DFT results

According to B3LYP-D4/C-PCM with no outer waters, the [Rh(NH3)4(H2O)2]³⁺ complex in water (singlet octahedral complex) has a shortest bond length from Rh to ammonia of 2.037 angstrom, a longest Rh–ammine bond length of 2.081 angstrom and a Rh–O(water) bond distance of 2.111 angstrom.